Compound; Symmetry; System; Method; Remark; Result
YSc2In3Te4S2; C2; -; r²SCAN; -; "average distance between Te and its 6 nearest neighbours 3.176 angstrom; average distance between S and its 6 nearest neighbours 3.028 angstrom"
TiTaMo4; Cmmm; -; HSE12s; -; mean atomic volume 15.8 Å³ per atom
Cs1 O8 Sc1 W2; P-3m1; -; HSE; -; calculated direct band gap 5.832 eV
ordered MnS0.25Te0.75; R3m; -; r²SCAN; not the ground state; "mass density 4.436 g/cm^3; average nearest-neighbor distance ⟨dNN⟩ 2.633 angstrom; length of lattice vector a 4.367 angstrom; lattice parameter c 43.15 angstrom; average distance from the Mn site to its 4 nearest neighbors 2.688 angstrom"
Ga1 I4 In2 Na1; P2/m; -; r²SCAN; -; harmonic mean of the directional hole effective masses 0.263 m_0
Ge1 La2 O6 Ti1; R-3; -; HSE; -; enthalpy of formation -2.91 eV atom⁻¹
Hf1 Te2; R-3m; -; r2SCAN+D3(BJ); -; "mass density 7.682 g/cm^3; average nearest-neighbor distance ⟨dNN⟩ 2.881 angstrom; length of lattice vector a 3.972 angstrom; average distance from the Hf site to its 6 nearest neighbors 2.882 angstrom"
Si1 Ti1 V1; P4/nmm; +1% uniaxial strain along [100]; AM05; -; "near-Fermi-level density of states (DOS, window half-width ≈ 0.2 eV) 0.513 states/eV per atom; strain energy -0.152 meV atom⁻¹; tension-positive uniaxial stress -0.388 GPa"
Bi1 Cd1 P1; I212121; -; vdW-DF3-opt1; doubtful: it includes the strain energy of another functional's geometry; enthalpy of formation 0.07 eV atom⁻¹
Ca1 F6 V1 Zn1; P312; +3.6% biaxial strain in the (0001) plane, other dimensions held; LDA+U; -; largest local magnetic moment (spin contribution) 2.641 μ_B
ordered Sn0.5Ge0.5As; I-42d; -; GGA-PBEsol; doubtful: the cell is unstable against strain in DFT; "elastic constant C11 101.0 GPa; elastic constant C12 66.36 GPa; elastic constant C13 33.65 GPa; elastic constant C33 26.80 GPa; elastic constant C44 11.60 GPa"
Pd1 Pt3 Te4; C2/m; -; SOGGA; -; mean atomic volume 21.0 Å³ per atom